Calculated properties

When Zr2Hf5C3N4 [Cm] is calculated with AM05, the density of states within about 0.4 eV of the Fermi level is 0.243 states/eV per atom.
We ran DFT (r2SCAN) on neutral phosphorus on the bismuth site in Sc2PBi [R3m] (cell size N_atoms = 28) and found that its mean outward shift of the defect site's first shell of neighbours is -0.215 Å and its largest shift of a host atom is 0.225 Å.